Calculated properties

Crystal & Symmetry & System & Functional & Result \\
\hline
LiAgSO$_4$ & I$\bar{4}$ & - & HSEsol & computed band gap 4.60 eV \\
(100)-oriented CaPdZn$_2$Ge surface & Imm2 & 8.3 Å film & PET-OMAD-S (machine-learned potential) & surface energy 1.01 J/m² \\